Computed values

When NiV$_2$Se$_4$ (P-3m1) is calculated with r2SCAN+rVV10, the C$_{11}$ is 102 GPa, the C$_{12}$ is 49.7 GPa, the C$_{13}$ is 21.1 GPa, the C$_{33}$ is 65.7 GPa, the C$_{44}$ is 20.2 GPa and the C$_{14}$ is 0.7 GPa. When V$_3$NiAl (P2$_1$/m) is calculated with r²SCAN, the C$_{44}$ is 61.3 GPa, the C$_{55}$ is 84.3 GPa, the C$_{66}$ is 95.2 GPa, the C$_{15}$ is -38.4 GPa, the C$_{25}$ is 24.7 GPa and the C$_{35}$ is 8.9 GPa. We ran r²SCAN on aluminum orthoarsenate (C222$_1$) and found that its C$_{11}$ is 35.9 GPa, its C$_{12}$ is 8.7 GPa, its C$_{13}$ is 1.8 GPa, its C$_{22}$ is 37.3 GPa, its C$_{23}$ is 2.5 GPa and its C$_{33}$ is 36.6 GPa. We ran r2SCAN+U on MgMnV$_4$O$_{12}$ (C2) and found that its C$_{46}$ is -3.8 GPa. When Mn$_3$V$_2$Si$_3$O$_{12}$ (P-1) is calculated with r2SCAN+U, the C$_{44}$ is 62.3 GPa, the C$_{55}$ is 68.1 GPa, the C$_{66}$ is 65.0 GPa, the C$_{14}$ is 0.0 GPa, the C$_{15}$ is -2.2 GPa and the C$_{16}$ is -1.1 GPa. We ran r²SCAN on Cu$_2$Au$_3$Zn$_3$ (P-62m) and found that its C$_{11}$ is 174 GPa, its C$_{12}$ is 85.6 GPa, its C$_{13}$ is 117 GPa, its C$_{33}$ is 183 GPa and its C$_{44}$ is 48.5 GPa. We ran r²SCAN on YIrAl2 (Cmcm) and found that its C$_{11}$ is 197 GPa, its C$_{12}$ is 67.3 GPa, its C$_{13}$ is 100 GPa, its C$_{22}$ is 136 GPa, its C$_{23}$ is 59.3 GPa and its C$_{33}$ is 153 GPa. We ran r²SCAN on CaInSn$_2$ (P4/mmm) and found that its C$_{11}$ is 65.7 GPa, its C$_{12}$ is 41.7 GPa, its C$_{13}$ is 36.5 GPa, its C$_{33}$ is 66.0 GPa, its C$_{44}$ is 13.7 GPa and its C$_{66}$ is 23.3 GPa. We ran r²SCAN on Mg$_6$NiPd$_5$ (Cmmm) and found that its C$_{11}$ is 156 GPa, its C$_{12}$ is 57.0 GPa, its C$_{13}$ is 97.1 GPa, its C$_{22}$ is 156 GPa, its C$_{23}$ is 96.5 GPa and its C$_{33}$ is 115 GPa. We ran r²SCAN on discandium trisulfide (C2/m) and found that its C$_{46}$ is 5.6 GPa. When SrInAlS$_4$ (Cmcm) is calculated with r2SCAN+rVV10 (remark: elastically unstable), the C$_{11}$ is 91.6 GPa, the C$_{12}$ is 21.4 GPa, the C$_{13}$ is 27.0 GPa, the C$_{22}$ is 115 GPa, the C$_{23}$ is 39.8 GPa and the C$_{33}$ is 110 GPa. When Zr4PS5 (C2/m) is calculated with r²SCAN, the C$_{46}$ is -11.1 GPa. We ran r²SCAN on Ba$_2$AuAl$_2$ (C2/c) and found that its C$_{46}$ is 1.3 GPa. We ran r²SCAN on Y$_6$Ge$_2$PSe$_3$ (C2/m) and found that its C$_{11}$ is 166 GPa, its C$_{12}$ is 28.3 GPa, its C$_{13}$ is 31.4 GPa, its C$_{22}$ is 145 GPa, its C$_{23}$ is 59.3 GPa and its C$_{33}$ is 138 GPa. When Cd$_2$SnAs$_4$ (Pnma) is calculated with r2SCAN+rVV10, the C$_{11}$ is 68.3 GPa, the C$_{12}$ is 24.1 GPa, the C$_{13}$ is 34.4 GPa, the C$_{22}$ is 98.6 GPa, the C$_{23}$ is 41.5 GPa and the C$_{33}$ is 79.9 GPa. When MgRh$_2$Ir (Cmmm) is calculated with r²SCAN, the C$_{44}$ is 161 GPa, the C$_{55}$ is 73.3 GPa and the C$_{66}$ is 147 GPa. We ran r2SCAN+rVV10 on AgHgBr$_3$ (Cmc2$_1$) (remark: elastically unstable) and found that its C$_{44}$ is -3.2 GPa, its C$_{55}$ is 6.1 GPa and its C$_{66}$ is 6.8 GPa. When Ba$_6$Sr$_3$Mg (P2$_1$/m) is calculated with r²SCAN, the C$_{11}$ is 19.7 GPa, the C$_{12}$ is 3.0 GPa, the C$_{13}$ is 9.0 GPa, the C$_{22}$ is 21.7 GPa, the C$_{23}$ is 3.1 GPa and the C$_{33}$ is 20.1 GPa. When Ba$_4$SrCa$_3$ (Pmn2$_1$) is calculated with r²SCAN, the C$_{11}$ is 24.8 GPa, the C$_{12}$ is 2.7 GPa, the C$_{13}$ is 2.8 GPa, the C$_{22}$ is 21.5 GPa, the C$_{23}$ is 10.7 GPa and the C$_{33}$ is 22.9 GPa. When Mn2CoGa (Imm2) is calculated with r²SCAN, the C$_{44}$ is 46.9 GPa, the C$_{55}$ is 129 GPa and the C$_{66}$ is 130 GPa. When Mg$_3$Zn$_2$Ga$_4$ (C2/m) is calculated with r²SCAN, the C$_{11}$ is 98.0 GPa, the C$_{12}$ is 47.7 GPa, the C$_{13}$ is 47.5 GPa, the C$_{22}$ is 132 GPa, the C$_{23}$ is 33.0 GPa and the C$_{33}$ is 87.8 GPa. When WPdPt (Imm2) is calculated with r²SCAN, the C$_{11}$ is 492 GPa, the C$_{12}$ is 237 GPa, the C$_{13}$ is 132 GPa, the C$_{22}$ is 418 GPa, the C$_{23}$ is 226 GPa and the C$_{33}$ is 503 GPa. We ran r2SCAN+rVV10 on Na(H$_2$SO$_4$)$_3$(HSO$_4$) (P1) and found that its C$_{11}$ is 35.3 GPa, its C$_{12}$ is 22.9 GPa, its C$_{13}$ is 12.7 GPa, its C$_{22}$ is 38.8 GPa, its C$_{23}$ is 14.1 GPa and its C$_{33}$ is 27.0 GPa. We ran r²SCAN on BaSr2 (Cmcm) and found that its C$_{11}$ is 21.6 GPa, its C$_{12}$ is 9.8 GPa, its C$_{13}$ is 2.8 GPa, its C$_{22}$ is 21.6 GPa, its C$_{23}$ is 3.0 GPa and its C$_{33}$ is 23.5 GPa. We ran r2SCAN+rVV10 on brannerite-type magnesium metavanadate (C2/m) and found that its C$_{11}$ is 122 GPa, its C$_{12}$ is 42.3 GPa, its C$_{13}$ is 14.8 GPa, its C$_{22}$ is 215 GPa, its C$_{23}$ is 46.5 GPa and its C$_{33}$ is 33.7 GPa. We ran r²SCAN on Ca$_4$Sb$_6$O$_{19}$ (I23) and found that its C$_{11}$ is 236 GPa, its C$_{12}$ is 48.3 GPa and its C$_{44}$ is 30.9 GPa. We ran r²SCAN on CuIn$_2$SeS$_3$ (P1) and found that its C$_{11}$ is 46.4 GPa, its C$_{12}$ is 35.5 GPa, its C$_{13}$ is 28.0 GPa, its C$_{22}$ is 40.3 GPa, its C$_{23}$ is 32.6 GPa and its C$_{33}$ is 52.5 GPa. We ran r²SCAN on Li$_3$AuO$_3$ (P4$_2$/mnm) and found that its C$_{11}$ is 128 GPa, its C$_{12}$ is 54.2 GPa, its C$_{13}$ is 63.9 GPa, its C$_{33}$ is 119 GPa, its C$_{44}$ is 32.7 GPa and its C$_{66}$ is 50.7 GPa. We ran r²SCAN on Cu3Au-type Mn$_3$Sb and found that its C$_{11}$ is 135 GPa, its C$_{12}$ is 38.3 GPa and its C$_{44}$ is 39.7 GPa. We ran r²SCAN on LaPd$_2$PtGe (I4mm) and found that its C$_{11}$ is 173 GPa, its C$_{12}$ is 102 GPa, its C$_{13}$ is 110 GPa, its C$_{33}$ is 195 GPa, its C$_{44}$ is 45.6 GPa and its C$_{66}$ is 51.6 GPa. When Rh$_2$BiSb (P2$_1$/c) is calculated with r²SCAN, the C$_{46}$ is 3.1 GPa. When TiFeSi (Amm2) is calculated with r²SCAN, the C$_{44}$ is 108 GPa, the C$_{55}$ is 147 GPa and the C$_{66}$ is 150 GPa.